Computed values

| formula | symmetry | system | method | remark | result |
|---|---|---|---|---|---|
| Al2CuAu | P2_1/m, No. 11 | Cd(Au) center, site fraction 1/8 | DFT-PBEsol | - | density of states within about 0.4 eV of the Fermi level 0.233 states/eV per atom |
| MoW6N7 | P-6m2, No. 187 | - | DFT-PBEsol | - | density of states within about 0.4 eV of the Fermi level 0.511 states/eV per atom |
| RuO2 | P4_2/mnm, No. 136 | F(O) center, site fraction 1/16 | DFT-PBE | - | density of states within about 0.4 eV of the Fermi level 0.618 states/eV per atom |
| Fe4CrB2Si | I4/mcm, No. 140 | - | TPSS | - | density of states within about 0.4 eV of the Fermi level 0.819 states/eV per atom; spin polarisation near the Fermi level -17.18 %; largest spin moment on one atom 1.479 μB |
| MoNi6Si6 | P6/mmm, No. 191 | - | DFT (LDA) | doubtful | density of states within about 0.4 eV of the Fermi level 0.432 states/eV per atom |
| Sc9B3InSn2 | P-3m1, No. 164 | - | PW91 | - | density of states within about 0.4 eV of the Fermi level 0.467 states/eV per atom; energy of mixing from Sc3BIn and Sc3BSn in the Pm-3m structure -5.560 meV/atom |
| NbVC2 | R-3m | neutral V vacancy, 28-atom cell | DFT-r2SCAN | - | density of states within about 0.4 eV of the Fermi level 0.366 states/eV per atom |
| RuPt | P4/mmm | under -1.6% of biaxial strain in the (001) plane | DFT (LDA) | - | density of states within about 0.4 eV of the Fermi level 1.270 states/eV per atom |
| marcasite-type NiSb2 | - | Sb(i)[0] center, simulation box of 24 atoms | DFT-r2SCAN | - | density of states within about 0.4 eV of the Fermi level 0.419 states/eV per atom |
| Ga2GeSe | R3m, No. 160 | Sn(Ga) center (next to 3 Ge and 1 Se), site fraction 1/32 | PBE+D3(BJ) | - | density of states within about 0.4 eV of the Fermi level 0.165 states/eV per atom |
| PdIr2 | I4/mmm, No. 139 | Ag(Ir) center, site fraction 1/18 | PW91 | - | density of states within about 0.4 eV of the Fermi level 1.270 states/eV per atom |
| TiP-type ZrAs | - | P(As) center (site 1 of 2), 25% P doping | DFT-r2SCAN | - | density of states within about 0.4 eV of the Fermi level 0.316 states/eV per atom |
| SnSi3CGe3 | Pm, No. 6 | As(Ge) center (next to 2 Si and 2 Sn), 16.7% As doping | DFT-r2SCAN | - | density of states within about 0.4 eV of the Fermi level 0.133 states/eV per atom |
| W3O8 | Cmmm, No. 65 | - | DFT-PBEsol | - | density of states within about 0.4 eV of the Fermi level 0.325 states/eV per atom |
| HfZr2Ti3H6 | Pm | - | DFT-PBEsol | - | density of states within about 0.4 eV of the Fermi level 0.621 states/eV per atom |
| NiPtSi2 | P4mm, No. 99 | - | r²SCAN+rVV10 | - | density of states within about 0.4 eV of the Fermi level 0.229 states/eV per atom |